First-principles data

r2SCAN+rVV10 predicts that monoclinic (P21/c) HfO2 with N on 1.56% of the anion sites and F on 1.56% of the anion sites (Hf32O62NF supercell, cell shape and volume relaxed to zero stress) (remark: not checked against measurements) has a calculated bandgap energy (counting any defect levels) of 4.32 eV.

HSE06 on r2SCAN+rVV10 geometries gives polar orthorhombic HfO2 (space group Pca2_1) with 6.25% of the cations replaced by La and 6.25% by Nb (cell relaxed to zero stress, single Hf28La2Nb2O64 SQS, all units switched together via the tetragonal structure) (remark: the tetragonal structure is distorted) a calculated bandgap energy (at the transition state) of 4.82 eV.

LDA predicts that perovskite (SrTiO3)_8 containing 6 substitutional Ca at Sr positions (single SQS, zero stress, space group P42mc) (remark: not checked against measurements) has a calculated bandgap energy of 2.36 eV.

HSE06 predicts that baddeleyite-type (P21/c) ZrO2 with Y substituting 6.25% of the cations, dopant-compensating vacancies on 1.56% of the O sites and additional uncompensated vacancies on 3.12% of the O sites (stress-free, Zr30Y2O61 SQS supercell, one configuration) (remark: not checked against measurements) has a calculated bandgap energy (counting any defect levels) of 2.15 eV.

PBEsol predicts that monoclinic (P21/c) Hf0.5Zr0.5O2 with Al on 12.5% of the cation sites and compensating vacancies on 3.12% of the O sites (stress-free, one quasi-random Hf14Zr14Al4O62 cell) (remark: not checked against measurements) has a calculated bandgap energy (counting any defect levels) of 3.76 eV.

HSE06 on r2SCAN+rVV10 geometries predicts that the AbA BcB AbA BaB AbA polytype of 5-layer WS2 (stacking written from the bottom layer up, anion sites capitalized) (remark: not checked against measurements) has a calculated bandgap energy of 1.69 eV.

HSE06 on r2SCAN+rVV10 geometries gives HfO2 (Pca2₁) doped with Si at 6.25% of the cation sublattice ((001) film, 0% biaxial strain, one Hf30Si2O64 SQS, lowest-barrier unconstrained switching path found, 32 f.u.) a calculated bandgap energy (at the transition state) of 6.16 eV.

HSE06 predicts that wurtzite Al0.67Sc0.33N alloyed with Ga at 25% of the cation sites (stress-free, Al20Sc16Ga12N48 SQS supercell, one configuration) (remark: this method missed its lab check) has a calculated bandgap energy (counting any defect levels) of 4.49 eV.

HSE06 on r2SCAN+rVV10 geometries gives w-AlN:Sc with Sc at 41.7% of cation sites, located in every other (0001) cation plane (stress: 0, cell: Al28Sc20N48, polarization reversal path: lowest found without constraints, formula units switched: 48) a calculated bandgap energy (at the transition state) of 4.18 eV.

HSE06 on r2SCAN+rVV10 geometries predicts that ZrO2 (Pca2₁) doped with Ge at 6.25% of the cation sublattice ((111) film, +1% biaxial strain, Zr30Ge2O64 SQS cell, homogeneous polarization switching via the tetragonal phase) has a calculated bandgap energy (at the transition state) of 5.53 eV.

HSE06 on r2SCAN+rVV10 geometries gives La-doped wurtzite AlN with La on 25% of cation sites, filling adjacent (0001) planes one after another (Al36La12N48 supercell, cell shape and volume relaxed to zero stress) (remark: this method missed its lab check) a calculated bandgap energy (counting any defect levels) of 2.06 eV.

DD-PBE0 on r2SCAN+rVV10 geometries gives SrZrO3 in its perovskite form (epitaxial (001) film, in-plane biaxial strain of 0%, orthorhombic Pnma) (remark: not checked against measurements) a calculated bandgap energy of 5.77 eV.

HSE06 on r2SCAN+rVV10 geometries gives monoclinic (P21/c) Hf0.5Zr0.5O2 with Lu on 18.8% of the cation sites and compensating vacancies on 4.69% of the O sites (stress-free, one quasi-random Hf13Zr13Lu6O61 cell) (remark: not checked against measurements; the monoclinic phase is strongly distorted) a calculated bandgap energy (counting any defect levels) of 5.23 eV.

HSE06 on r2SCAN+rVV10 geometries gives anatase TiO2 with 2 In for Ti and 2 F for O in 8 formula units (lowest arrangement found, stress-free, space group P-421m) (remark: not checked against measurements) a calculated bandgap energy of 3.68 eV.

DD-PBE0 on r2SCAN+rVV10 geometries predicts that rock-salt MgO with 2 Be for Mg in 16 formula units (one quasi-random cell, (001) film at +1% biaxial strain, space group P1) (remark: not checked against measurements) has a calculated bandgap energy of 7.70 eV.

HSE06 on r2SCAN+rVV10 geometries gives ZrO2 (Pca2₁) doped with Ce at 6.25% of the cation sublattice ((001) film, -3% biaxial strain, one Zr30Ce2O64 SQS, lowest-barrier unconstrained switching path found, 32 f.u.) a calculated bandgap energy (at the transition state) of 4.09 eV.